Computed values

ordered In₀.₅Ga₀.₅Sb (No. 156), uniaxial strain ∥ [0001]: -4.5%, transverse dimensions constant by PET-OMAD-S+D3(BJ) (machine-learned potential) -> E_strained − E_unstrained 18.98 meV atom⁻¹, stress along the uniaxial loading direction (positive for tension) -4.631 GPa
ordered Hf₀.₂₅Ti₀.₇₅O₂ (No. 12), -1.5% uniaxial strain parallel to [001] by DFT (r2SCAN) -> conduction-band effective mass 0.97 m_0
Rb₂HgF₄ (rubidium mercury fluoride) (No. 139), pressure: 1 GPa by DFT (r2SCAN) -> mean atomic volume 20.2 Å3/atom
Cs₄PtPdC₄ (cesium platinum palladium carbide) (No. 164) by PET-OMat-S (machine-learned potential) -> VRH shear modulus G 13.47 GPa, Young's modulus (Voigt–Reuss–Hill average) 35.29 GPa, second-order elastic constant C11 33.02 GPa, second-order elastic constant C12 17.96 GPa, second-order elastic constant C13 5.68 GPa, second-order elastic constant C33 219.6 GPa
TiWAs₂ (titanium tungsten arsenide) (No. 44), under biaxial strain of -0.5% in the (010) plane by PET-OMat-S (machine-learned potential) -> lowest ω_opt(Γ) (< 0 if imaginary) 139.1 cm⁻¹
Ti4Al2CN (P-3m1) by PET-OMat-S (machine-learned potential) -> mean atomic volume 13.6 Å3/atom
Rb₂AuAlF₆ (rubidium gold aluminum fluoride) (No. 225) by hybrid DFT (HSE06) -> calculated electronic band gap 3.29 eV
4H-GeC (No. 186), initial space group P63mc by rSCAN -> calculated electronic band gap 2.47 eV
MoNi2Al (Fm-3m) by WC -> ΔE_f -0.21 eV/atom
ordered Hf₀.₂₅Zr₀.₇₅O₂ (No. 121), uniaxial strain ∥ [110]: +2%, transverse dimensions constant by DFT-PBEsol -> E_strained − E_unstrained 4.759 meV atom⁻¹, stress along the uniaxial loading direction (positive for tension) 7.094 GPa
PbAs₂S₂Te₂ (No. 166) by DFT (LDA) -> ΔE_f -0.28 eV/atom
In₄NP₂As (No. 38), pressure: 8 GPa by DFT-PBE -> average DOS within approximately ±0.2 eV of the Fermi level 0.107 states/eV per atom
CuSb2GaTe5 (P3m1), +1.2% biaxial strain in the (0001) plane by PBE+D3(BJ) -> length of lattice vector a 4.179 Å, lattice constant c 16.10 Å, density 6.923 g/cm³, average nearest-neighbour interatomic distance 2.899 Å, shortest Te–X distance (X in the first shell) 2.758 Å, longest Te bond length in the first coordination shell 3.133 Å
Fe₂Pt₃Ni₃ intermetallic (No. 99) by DFT-PBEsol -> length of lattice vector a 3.745 Å, lattice constant c 7.169 Å, density 14.41 g/cm³, average nearest-neighbour interatomic distance 2.519 Å, shortest Ni–X distance (X in the first shell) 2.453 Å, longest Ni bond length in the first coordination shell 2.649 Å
GeHf₂N₄ (No. 160) by SevenNet-0 (machine-learned potential) -> mean atomic volume 12.4 Å3/atom
Ca2SiCO6 (R32) by SevenNet-l3i5 (machine-learned potential) -> lowest ω_opt(Γ) (< 0 if imaginary) 120.2 cm⁻¹